[Meep, on r2SCAN] Sr2Pd2Sn [Fdd2]: extinction ratio of the wire-grid polariser at a wavelength of 365 nm = 16.6 dB, transmittance of the wire-grid polariser at a wavelength of 365 nm = 61 %
[Meep, on r2SCAN] W3Si4 [No. 139]: extinction ratio of the wire-grid polariser at a wavelength of 365 nm = 47.9 dB, transmittance of the wire-grid polariser at a wavelength of 365 nm = 59 %
[Meep, on r2SCAN+rVV10 with the gap of HSE06] Co(SO4)F [P-1]: extinction ratio of the wire-grid polariser at a wavelength of 365 nm = 11.9 dB, transmittance of the wire-grid polariser at a wavelength of 365 nm = 72 %
[Meep, on r2SCAN] Ca2N [No. 166]: extinction ratio of the wire-grid polariser at a wavelength of 365 nm = 14.7 dB, transmittance of the wire-grid polariser at a wavelength of 365 nm = 67 %
[Meep, on r2SCAN] Bi6NbO12 [No. 148]: extinction ratio of the wire-grid polariser at a wavelength of 365 nm = 5.2 dB, transmittance of the wire-grid polariser at a wavelength of 365 nm = 88 %
[Meep, on r2SCAN] Zr2Se [No. 194]: extinction ratio of the wire-grid polariser at a wavelength of 365 nm = 29.1 dB, transmittance of the wire-grid polariser at a wavelength of 365 nm = 65 %
[Meep, on r2SCAN] Zr2MoRu [No. 225]: extinction ratio of the wire-grid polariser at a wavelength of 365 nm = 39.0 dB, transmittance of the wire-grid polariser at a wavelength of 365 nm = 65 %
[Meep, on r2SCAN] Ti4CN3 [No. 166]: extinction ratio of the wire-grid polariser at a wavelength of 365 nm = 19.1 dB, transmittance of the wire-grid polariser at a wavelength of 365 nm = 69 %
[Meep, on r2SCAN+U with the gap of HSE06] Ti3O3N2 [Cmcm]: extinction ratio of the wire-grid polariser at a wavelength of 365 nm = 5.9 dB, transmittance of the wire-grid polariser at a wavelength of 365 nm = 87 %
[Meep, on r2SCAN+U with the gap of HSE06] RbTlTe [No. 62]: extinction ratio of the wire-grid polariser at a wavelength of 365 nm = 26.4 dB, transmittance of the wire-grid polariser at a wavelength of 365 nm = 66 %
[Meep, on r2SCAN] MgPt2 [Fd-3m]: extinction ratio of the wire-grid polariser at a wavelength of 365 nm = 21.4 dB, transmittance of the wire-grid polariser at a wavelength of 365 nm = 65 %
[Meep, on r2SCAN] Hf4CN [No. 74]: extinction ratio of the wire-grid polariser at a wavelength of 365 nm = 18.6 dB, transmittance of the wire-grid polariser at a wavelength of 365 nm = 64 %